Crystal  Symmetry  Case  Theory  Remark  Result
lead(II) oxalate  C2/c, monoclinic  -  r²SCAN+rVV10  -  net moment 0.00 μB per atom
ZrWO$_4$  I4$_1$/amd, tetragonal  -  r²SCAN+U  -  net moment 0.33 μB per atom
ZnGa2GeN4  Pmn21  -  r²SCAN+rVV10  -  bulk modulus 196 GPa
wolframite InTaO4  P2/c  (010) surface  r2SCAN meta-GGA  -  ionization potential 7.30 eV
Ti$_2$CuIn  P4/mmm, tetragonal  -  r²SCAN+rVV10  -  mean energy of a set of vacancies 1.83 eV
Sr$_2$Zn$_2$In  C2/c, monoclinic  -  r2SCAN meta-GGA  -  net moment 0.00 μB per atom
Ag$_2$CdGeTe$_3$Se  Cm, monoclinic  -  r2SCAN meta-GGA  -  energy of formation -0.24 eV per atom
MgSnBi2  I-42d  -  r²SCAN+rVV10  -  density 6.27 g/cm³; energy above competing phases 97 meV/atom; cohesive energy 2.60 eV/atom; states at Fermi level 0.00 per eV per atom
ScZr3B  Pm-3m  -  r2SCAN meta-GGA  -  largest atomic moment 0.22 μB; magnetisation 0.00 T; size of the spin polarisation at Fermi level 0.00 %; lead of parallel spins over the best other order -6.4 meV per magnetic atom
CdGe$_2$O$_5$  P$\bar{1}$, triclinic  -  HSE06 hybrid DFT  -  calculated least direct gap 3.77 eV; calculated band gap with spin-orbit coupling 3.61 eV
V$_3$WAl$_2$C$_2$  P3m1, trigonal  -  r2SCAN meta-GGA  -  net moment 0.00 μB per atom
Hf2Rh3In2  R3m  neutral In vacancy  r2SCAN meta-GGA  -  change of the net moment by a vacancy 0.00 μB
ordered Sc$_{4.5}$Al$_{1.5}$N(10$\bar{1}$1) surface  P$\bar{3}$m1, trigonal  -  r2SCAN meta-GGA  -  surface energy 1.40 J/m²
LiNbO3-type magnesium metastannate  -  -  r2SCAN meta-GGA  -  bulk modulus 175 GPa
Ga2Sn2O7  P21/c  -  HSE06 hybrid DFT  -  calculated band gap 3.28 eV
AlZr$_4$N$_3$(10$\bar{1}$0) surface  P6$_3$/mmc, hexagonal  -  r2SCAN meta-GGA  on (10−10), next to Al and Zr  energy of H2's fragments side by side in r2SCAN -1.92 eV